r²SCAN+rVV10 run on clean Ru(0001), surface Ru atom (bonded to 9 Ru, and to Si of the adsorbate; level with the adsorbate-free surface's top heavy atom) beside reacted SiH3 (split into SiH (on Ru) and 2 × H (on Ru)), 0.99 nm⁻² coverage (remark: other products may be lower) finished: lower end of the Ru–Ru bond-length range = 2.59 Å, Ru-Ru bond length (max) = 2.84 Å, ruthenium–silicon bond distance to the adsorbate = 2.35 Å